DFT results

wurtzite AlN in P63mc, S on N's site next to Ti on Al's site, charge +1, spin 1/2, about Cs symmetry, nucleus: N with 3 Al at 1.86 to 1.88 Å and 1 Ti at 1.99 Å, 1.99 Å from the atom with the most spin, mean of 2 alike by PBEsol on HSE06 geometries -> ¹⁴N isotropic hyperfine coupling constant -2.22 MHz, ¹⁴N anisotropic hyperfine constant b (A∥ = a + 2b) 1.50 MHz, ¹⁴N nuclear quadrupole coupling constant -0.60 MHz, site spin magnetisation (Voronoi-cell integration) 0.031 electrons